r2SCAN-D4/SMD//B3LYP-D4 run on hydrolysis of the Si–H bond of the silicon cluster model SiH(SiH3)2-H in water, associative pathway in pure water, 3 extra explicit H2O (remark: this method missed its lab check; in ωB97M-V/SMD it lies below a neighboring minimum, so is no barrier from that side) finished: ΔG(separated reactants → TS1) for Si-O formation with 2 H transfers at 25 °C = 106.7 kJ mol⁻¹
r2SCAN on r2SCAN+rVV10 geometries run on uncovered (111) face of iridium, Si atom (in SiH; bonded to H, and to 3 Ir of the surface; one of 2 alike) of reacted Si2H6 (split into H2Si2 (on Ir) and 4 × H (on Ir)), at a coverage of 0.98/nm² (remark: other products may be lower) finished: Si Bader charge (ground state) = 1.94 e, final-state Bader charge of Si, including the core-hole charge = 0.55 e, Bader electrons gained by the adsorbate upon core-hole creation (overestimates the charge transfer) = 2.04, initial-state Si 2p3/2 CLS range over like atoms (max − min) = 0.15 eV
DFT (r2SCAN) run on amorphous In-Ga-O with In:Ga = 1:5, O atom (bonded to 1 In and 2 Ga at 1.83 to 2.23 Å), defect-free, melt-quenched sample 2 (remark: such values missed their lab check; a learned potential made the glass) finished: ¹⁷O quadrupolar coupling constant C_Q = 4.70 MHz, asymmetry parameter η of the electric field gradient tensor = 0.30
rev-vdW-DF2 run on CH3NC(CH3)NCH(a) → CH3NC(CH3)NC(a) + H(a) on the Ru(0001) facet (remark: not checked against measurements) finished: reaction energy relative to isolated adsorbed species, without coadsorbate interactions = -0.12 eV
binary-encounter-Bethe (BEB) theory on Hartree-Fock orbitals with an ωB97M-V threshold run on gaseous AlH3(PH3), name: trihydrido(phosphine)aluminium (remark: not checked against measurements) finished: total electron ionization cross section at 100 eV = 8.52 Å², total electron ionization cross section at 200 eV = 6.20 Å², total electron ionization cross section at 500 eV = 3.40 Å², total electron ionization cross section at 1000 eV = 2.00 Å²
rev-vdW-DF2 run on otherwise H-covered Si(001)-2×1, band of the rock of SiH3 bonded to Si (2 modes per cell) at the reacting site after the step Si2H6(g) → SiH3* + SiH3* (at the two atoms of one dimer (bare Si and bare Ge)), 2.4 nm² cell (remark: the product may have lower forms) finished: ω_harm (intensity-weighted mean) = 503 cm-1
DFT-PBEsol run on Al-doped rutile TiO2 with 2 Al replacing Ti and 1 O vacancy per 16 formula units, most stable configuration found, (110)-oriented film coherently strained on MoO2, P1 symmetry, ideal rutile axes with a ≤ b (remark: not checked against measurements; the rutile cell can't hold a distortion that may lower it; for one orientation of the dopants) finished: cell parameter a = 4.753 Å, unit cell parameter b = 4.755 Å, c lattice parameter = 2.773 Å, V/Z = 31.33 Å³, maximum deviation of the cell angles from 90° = 1.1 degrees
RPBE-D3//r2SCAN+rVV10 run on adsorbed TMA on the clean GaSb (110) facet, molecular adsorption, coverage 0.63 nm⁻² (remark: the same calculation in r2SCAN+rVV10 missed its lab check; counts from the monomer, though the vapour can be largely dimers) finished: adsorption energy, negative when adsorption is favourable = -0.74 eV
hybrid DFT (HSE06) run on α-GeTe, substitutional Cd impurity at the Ge site (remark: a further charge may be stable; this method missed its lab check) finished: sole stable charge state = 0.00 e
r2SCAN+rVV10//rev-vdW-DF2 run on F loss from adsorbed MoF2 to give MoF* and F* on β-Mo2N(001) with Mo/N termination (remark: the same calculation in rev-vdW-DF2 missed its lab check) finished: barrier height from the adsorbed reactant to the transition state = 0.76 eV
PBE0-D3(BJ)//ωB97X-D3(BJ) run on the gas-phase dissociative electron attachment e⁻ + GaMe(OAc) → Ga(OAc) + CH3⁻ (remark: not checked against measurements) finished: minimum energy thermochemically required for the reaction at 0 K = 1.17 eV
ωB97M-V//ωB97X-D3(BJ) run on gaseous AgI, name: silver monoiodide finished: I 5p AO contribution to the ionized MO (vertical ionization) = 97 %, RMS radius of the orbital vacated by vertical ionization = 1.6 Å